Calculated properties

Within HISS, an O vacancy near the interface of amorphous HfO2 on amorphous InGa3Zn2O8 (4.2 Å into the amorphous HfO2 from interface 2, at a site bonded to 3 Hf) (remark: one site in one model; shallow levels aren't counted; a lower structure may be missing) is found to have a stable charge state q for any E_F in the a-InGa3Zn2O8 gap of 2 e.
Within TASK, interstitial H near the interface of amorphous Al2O3 on amorphous InGa3Zn2O8 (4.1 Å into the amorphous Al2O3 from interface 2, bonded to 1 O at charge +1, bonded to 2 Al at charge -1) (remark: one site in one model; shallow levels aren't counted) is found to have a stable charge state q for any E_F in the a-InGa3Zn2O8 gap of 1 e.